Computed values

## SrCaMg in P4/nmm
r²SCAN results
resistivity × MFP, worst axis: 29.6 ×10⁻¹⁶ Ω m²

## orthorhombic SnPdZr in Pnma
r²SCAN results
resistivity × MFP, worst axis: 220 ×10⁻¹⁶ Ω m²